DFT results

At the r2SCAN level, CaRhSbO6 [No. 163] shows a nearest neighbours (Rh–O) of 1.96 Å, a nearest neighbours (Sb–O) of 1.99 Å and a nearest neighbours (Ca–O) of 2.38 Å.

According to r2SCAN, Pd2IrTe4 [C2/m] has a nearest neighbours (Pd–Te) of 2.68 Å and a nearest neighbours (Ir–Te) of 2.70 Å.

At the r2SCAN level, Hf2ZrNi4Ge4 [Immm] shows a nearest neighbours (Ni–Ge) of 2.37 Å, a nearest neighbours (Zr–Ge) of 2.74 Å and a nearest neighbours (Hf–Ge) of 2.81 Å.

At the r2SCAN level, La2ScZn [No. 44] shows a nearest neighbours (Sc–Zn) of 2.78 Å and a nearest neighbours (La–Zn) of 3.26 Å.

According to r2SCAN+rVV10, TlAgBaI4 [P21/m] has a nearest neighbours (Ag–I) of 2.76 Å, a nearest neighbours (Ba–I) of 3.43 Å and a nearest neighbours (Tl–I) of 3.43 Å.

According to r2SCAN+rVV10, BaSbBr [No. 11] has a nearest neighbours (Sb–Sb) of 2.93 Å and a nearest neighbours (Ba–Br) of 3.34 Å.

According to r2SCAN, Mn3NiAs4 [No. 10] has a nearest neighbours (Ni–As) of 2.47 Å and a nearest neighbours (Mn–As) of 2.50 Å.

According to r2SCAN, NiIrPt [No. 99] has a nearest neighbours (Ni–Ir) of 2.59 Å, a nearest neighbours (Ni–Pt) of 2.62 Å and a nearest neighbours (Ir–Ir) of 2.67 Å.

At the r2SCAN+rVV10 level, Tl2HgTeSe [No. 11] shows a nearest neighbours (Hg–Se) of 2.64 Å, a nearest neighbours (Hg–Te) of 2.83 Å and a nearest neighbours (Tl–Se) of 3.06 Å.

At the r2SCAN level, Zr2Ni3Zn [No. 194] shows a nearest neighbours (Ni–Ni) of 2.45 Å, a nearest neighbours (Ni–Zn) of 2.47 Å and a nearest neighbours (Zr–Ni) of 2.83 Å.

At the r2SCAN+U level, YMnO3 [No. 14] shows a nearest neighbours (Mn–O) of 1.92 Å and a nearest neighbours (Y–O) of 2.22 Å.

At the r2SCAN level, CuNpF6 [P-1] shows a nearest neighbours (Cu–F) of 1.92 Å and a nearest neighbours (Np–F) of 2.12 Å.

At the r2SCAN level, LaFe4B [No. 191] shows a nearest neighbours (Fe–B) of 2.14 Å, a nearest neighbours (Fe–Fe) of 2.54 Å, a nearest neighbours (La–B) of 3.02 Å and a nearest neighbours (La–Fe) of 3.02 Å.

According to r2SCAN, La2RhPd [Amm2] has a nearest neighbours (La–Rh) of 2.88 Å and a nearest neighbours (Rh–Pd) of 3.00 Å.

At the r2SCAN level, Mo2Co3Rh3 [No. 6] shows a nearest neighbours (Mo–Co) of 2.55 Å, a nearest neighbours (Co–Co) of 2.56 Å, a nearest neighbours (Mo–Rh) of 2.56 Å and a nearest neighbours (Co–Rh) of 2.58 Å.

According to r2SCAN, GdTl [P4/mmm] has a nearest neighbours (Gd–Tl) of 3.34 Å.

At the r2SCAN level, Y4AsP2S [No. 10] shows a nearest neighbours (Y–P) of 2.81 Å, a nearest neighbours (Y–As) of 2.87 Å and a nearest neighbours (Y–S) of 2.87 Å.

According to r2SCAN, RaAgF6 [No. 166] has a nearest neighbours (Ag–F) of 1.98 Å and a nearest neighbours (Ra–F) of 2.87 Å.

At the r2SCAN level, RbBeInF4 [No. 11] shows a nearest neighbours (Be–F) of 1.55 Å, a nearest neighbours (In–F) of 2.33 Å and a nearest neighbours (Rb–F) of 2.80 Å.

According to r2SCAN+rVV10, C6H6OS4 [No. 9] has a nearest neighbours (C–H) of 1.09 Å, a nearest neighbours (C–O) of 1.21 Å, a nearest neighbours (C–C) of 1.36 Å and a nearest neighbours (C–S) of 1.74 Å.

At the r2SCAN level, TiMn4Sn [No. 216] shows a nearest neighbours (Mn–Mn) of 2.48 Å, a nearest neighbours (Mn–Sn) of 2.92 Å and a nearest neighbours (Ti–Mn) of 2.92 Å.

According to r2SCAN+rVV10, C6H7ClN2O2 [No. 2] has a nearest neighbours (H–O) of 1.00 Å, a nearest neighbours (H–N) of 1.02 Å, a nearest neighbours (C–H) of 1.08 Å, a nearest neighbours (C–O) of 1.22 Å, a nearest neighbours (C–N) of 1.32 Å and a nearest neighbours (C–C) of 1.37 Å.

According to r2SCAN, RaAmTa2O7 [No. 71] has a nearest neighbours (Ta–O) of 1.86 Å, a nearest neighbours (Am–O) of 2.56 Å and a nearest neighbours (Ra–O) of 2.77 Å.

According to r2SCAN+rVV10, SrPdSb [No. 109] has a nearest neighbours (Pd–Sb) of 2.62 Å and a nearest neighbours (Sr–Pd) of 3.44 Å.

According to r2SCAN+rVV10, C14H18F2N6O6 [No. 2] has a nearest neighbours (C–F) of 1.35 Å.

According to r2SCAN, Hf2CuGe2 [No. 12] has a nearest neighbours (Cu–Ge) of 2.36 Å and a nearest neighbours (Hf–Ge) of 2.74 Å.

According to r2SCAN, Hf2Zr4In3C3 [C2/c] has a nearest neighbours (Hf–C) of 2.26 Å, a nearest neighbours (Zr–C) of 2.30 Å and a nearest neighbours (Hf–In) of 3.16 Å.

At the r2SCAN+rVV10 level, Sr6BiAs2I3 [No. 12] shows a nearest neighbours (Sr–As) of 3.09 Å, a nearest neighbours (Sr–Bi) of 3.25 Å and a nearest neighbours (Sr–I) of 3.46 Å.

According to r2SCAN+rVV10, C8H12Cl6CuN4S2 [P-1] has a nearest neighbours (H–Cl) of 2.17 Å and a nearest neighbours (Cu–Cl) of 2.24 Å.

At the r2SCAN level, Ba3Ag3Ga [C2/m] shows a nearest neighbours (Ag–Ga) of 2.62 Å, a nearest neighbours (Ag–Ag) of 2.95 Å and a nearest neighbours (Ba–Ag) of 3.40 Å.

At the r2SCAN level, CuGaO2 [No. 122] shows a nearest neighbours (Ga–O) of 1.85 Å and a nearest neighbours (Cu–O) of 2.10 Å.

According to r2SCAN, Ca3AgO4 [Cmmm] has a nearest neighbours (Ag–O) of 2.22 Å and a nearest neighbours (Ca–O) of 2.30 Å.